CoReSi [Ama2, no. 40] by r²SCAN → max. atomic moment 0.43 μB, Js 0.14 T, abs(P(EF)) 7 %, FM stabilisation energy against the most favourable competing order 6 meV per magnetic atom
LuPdBe [P63/mmc] by r²SCAN → ΔEf -0.56 eV per atom